Task: estimate the r²SCAN result for the (Sn_Si–O_i) defect complex in α-quartz SiO2 (space group P3_221) (charge 0, C1 symmetry, atom: the defect's O, with 1 O and 1 Sn as neighbours).
Answer: largest eigenvalue of the on-site force-constant matrix (all other atoms held fixed) 24.2 eV/Å², self-force constant along the middle principal axis with the rest of the lattice frozen 21.4 eV/Å² and on-site IFC (softest axis, other atoms fixed) 1.30 eV/Å²

Task: estimate the r²SCAN result for the point defect H_i in zinc blende SiC (3C polytype, charge +1, Cs symmetry, atom: the defect's H, with 1 C and 1 Si as neighbours).
Answer: largest eigenvalue of the on-site force-constant matrix (all other atoms held fixed) 25.8 eV/Å², self-force constant along the middle principal axis with the rest of the lattice frozen 3.33 eV/Å², on-site IFC (softest axis, other atoms fixed) 0.88 eV/Å² and harmonic zero-point energy difference (H minus D) 70 meV

Task: estimate the r²SCAN result for the point defect Cl_i in Si (charge +1, C2 symmetry, atom: the defect's Cl, with 2 Si as neighbours) (remark: further local modes may be missing).
Answer: largest eigenvalue of the on-site force-constant matrix (all other atoms held fixed) 21.5 eV/Å², self-force constant along the middle principal axis with the rest of the lattice frozen 6.77 eV/Å² and on-site IFC (softest axis, other atoms fixed) 0.89 eV/Å²

Task: estimate the r²SCAN result for the (N_O–H_i) defect complex in corundum (Al2O3) (charge +1, C1 symmetry, atom: the defect's N, with 1 H and 4 Al as neighbours).
Answer: largest eigenvalue of the on-site force-constant matrix (all other atoms held fixed) 41.1 eV/Å², self-force constant along the middle principal axis with the rest of the lattice frozen 21.1 eV/Å² and on-site IFC (softest axis, other atoms fixed) 11.1 eV/Å²

Q: What does r²SCAN give for Ti on Hf's site next to interstitial N in monoclinic HfO2 (space group P21/c) (charge -1, at a 3-fold site of O, C1 symmetry, atom: the defect's N, with 1 O, 1 Ti and 2 Hf as neighbours) (remark: the structure may be metastable in r2SCAN)?
A: The largest eigenvalue of the on-site force-constant matrix (all other atoms held fixed) is 30.2 eV/Å², the self-force constant along the middle principal axis with the rest of the lattice frozen is 16.1 eV/Å² and the on-site IFC (softest axis, other atoms fixed) is 9.90 eV/Å².

Task: estimate the r²SCAN result for the (B_Si–C_N) defect complex in β-Si3N4 (charge +1, C1 symmetry, atom: the defect's C, with 1 N and 2 Si as neighbours).
Answer: largest eigenvalue of the on-site force-constant matrix (all other atoms held fixed) 31.5 eV/Å², self-force constant along the middle principal axis with the rest of the lattice frozen 21.8 eV/Å² and on-site IFC (softest axis, other atoms fixed) 11.3 eV/Å²